Calculated properties

Within HSE06 on r2SCAN geometries, an O atom (bonded to 2 Ga and 1 Zn; 3.37 Å from the defect) at interstitial H (charge -1; as H on metal; nearest metals Zn at 1.7 Å, Zn at 1.8 Å, In at 3.1 Å, In at 3.4 Å and Zn at 3.7 Å) in low-density amorphous InGaZnO4 (5.24 g/cm³) (remark: such values missed their lab check; a learned potential made the glass; the structure isn't a minimum in HSE06; usually not the lowest form at this charge; includes a lasting rearrangement of the glass) is found to have a nuclear quadrupole coupling constant C_Q of ¹⁷O of 5.52 MHz.

Within HSE06 on r2SCAN geometries, an In atom (bonded to 6 O at 2.10 to 2.31 Å) in non-crystalline In-Zn oxide of metal composition In:Zn = 1:3 (defect-free, melt-quenched sample 2) (remark: such values missed their lab check, which had only other elements; a learned potential made the glass) is found to have a quadrupole coupling constant C_Q of ¹¹⁵In of 166 MHz.

Within r2SCAN ΔSCF on HSE06 geometries, an O atom (bonded to 2 Si at 1.64 to 1.65 Å with an angle of 144°; 1.6 Å from the defect's centre; at the Si/SiO2 interface at the channel's lower face) at a Si dangling bond (backed by two Si and one O) (charge 0; spin moment 1 μB; 0.5 Å into the Si from the Si/SiO2 interface at the channel's lower face) in a stack of aluminum-doped HfO2/SiO2 on (001) silicon (remark: atoms' shifts narrowly missed their lab check; one small model of the interface; the mean of any spin-split line) is found to have an O 1s XPS peak shift on the binding-energy scale, measured from the mean position inside the defect-free amorphous SiO2 covering the top of the channel of -1.00 eV.

Within r2SCAN-D4//PBE0-D3(BJ), the gas-phase reaction AlCl → Al + Cl (remark: not checked against measurements) is found to have a BDE at 298 K of 501.5 kJ/mol.